| crystal | symmetry | system | functional | remark | result |
|---|---|---|---|---|---|
| AuCu2Ag | P4/mmm, No. 123 | - | DFT-HSE06 | - | elastic stiffness coefficient c13 115.5 GPa; elastic stiffness coefficient c33 128.3 GPa; elastic stiffness coefficient c44 64.00 GPa; Voigt-Reuss-Hill Poisson ratio ν_VRH 0.380; polycrystalline longitudinal sound velocity 3.669 km/s; transverse wave speed c_T in a polycrystalline solid 1.614 km/s |
| IrCo6Ni5 | Cmmm, No. 65 | - | DFT-PBEsol | - | electronic density of states near the Fermi level (within about 0.4 eV) 1.226 states/eV per atom; near-E_F spin polarization -49.19 %; largest single-site spin moment (m_max) 1.703 μ_B |
| Ca6W2N6O | R-3, No. 148 | - | r2SCAN+rVV10 | - | direction-averaged hole mass m_h (harmonic mean) 0.972 m_e; median optical transition energy 5.587 eV |
| TlBi | I4/m | - | AM05 | - | electronic density of states near the Fermi level (within about 0.2 eV) 0.569 states/eV per atom |
| Cu2CdGeSe2Te2 | Fmm2, No. 42 | - | PET-MAD-S 1.6 (machine-learned potential) | - | lowest optical-branch frequency at the BZ center (negative for an imaginary mode) 43.76 1/cm |
| C14H12Cl6Si2 | P-1, No. 2 | biaxially strained by +1% in the (001) plane | r2SCAN+D3(BJ) | - | calculated E_gap 4.44 eV |
| C5H10N2O7P2 | P-1, No. 2 | at p = 6 GPa | HSE06+D3 | - | calculated E_g^dir 6.220 eV |
| Co3NiIn12 | Amm2, No. 38 | at p = 6 GPa | DFT-PBEsol | - | calculated E_gap 0.00 eV |
| HgCoC4N4Se4 | I-4, No. 82 | biaxially strained by -0.8% in the (001) plane | PET-OMat-S+D3(BJ) (machine-learned potential) | doubtful: it relaxed to a cell whose proportions differ from the given one's by over 8% | strain-induced change in total energy 0.142 meV atom⁻¹; mean biaxial stress (tension positive) -0.142 GPa |
| SrRhO6Br | P312, No. 149 | - | revM11 | - | calculated E_g^dir 7.777 eV |
| Hf3SnO8 | Cmmm | - | DD-r2SCANH | - | calculated E_g^dir 4.416 eV |
| Sr3MoS6 | P2_1/c, No. 14 | - | PET-MAD-S 1.6 (machine-learned potential) | - | cell volume per atom 25.1 Å³ per atom |
| SiH3BrClF | Pnma, No. 62 | - | PET-MAD-S 1.6+D3(BJ) (machine-learned potential) | - | E_form -0.61 eV/atom |
| RhPt2Cu4Ni | I4/mmm | -1.5% biaxial strain in the (001) plane | PBEsol+SOC | - | electronic density of states near the Fermi level (within about 0.2 eV) 1.298 states/eV per atom |
| Sc2CF2 | R-3m, No. 166 | - | r2SCAN+rVV10 | - | calculated E_g^dir 1.677 eV |
| TiTeSe2 | Pm, No. 6 | - | r2SCAN+D3(BJ) | - | cell length a 5.495 angstrom; lattice parameter b 3.569 angstrom; unit cell dimension c 9.537 angstrom; density 5.989 g/cm³; average nearest-neighbour interatomic distance 2.573 angstrom; lattice parameter β (conventional cell) 98.73 degrees |
| Ti3NbRu2 | P4/mmm, No. 123 | - | DFT-r2SCAN | without LO-TO splitting | highest phonon wavenumber at q = 0 (without LO–TO splitting) 350 1/cm |
| IFCl2 | P-1 | - | HSE06+D3(BJ) | - | calculated E_gap 2.83 eV |
| Co3Ga | Fm-3m, No. 225 | - | DFT-r2SCAN | - | B_0 178 GPa |
| MgHfTiO5 | Cmc2_1, No. 36 | - | DFT-r2SCAN | - | cell volume per atom 12.2 Å³ per atom |
| LiBa2CuP2 | P-6m2, No. 187 | - | DFT-r2SCAN | - | cell volume per atom 24.3 Å³ per atom |
| chalcopyrite AgInTe2 | - | at p = 4 GPa | DFT-HSE06 | - | dilatation ΔV/V -7.869 % |
| Ti3IrCo2 | P-3m1, No. 164 | +3% uniaxial deformation along [1-100], cell otherwise fixed | DFT-PBEsol | - | average nearest-neighbour interatomic distance 2.552 angstrom; minimum first-shell distance around Ir 2.616 angstrom; largest Ir–ligand distance in the first coordination shell 3.070 angstrom |
| VAu2 | Cmcm, No. 63 | -1.5% biaxial (001) strain at constant perpendicular cell length | PBEsol+DMFT | - | long-time d-shell moment in the paramagnet (maximum over sites) 2.132 μ_B; maximum instantaneous local moment of a d shell 2.680 μ_B |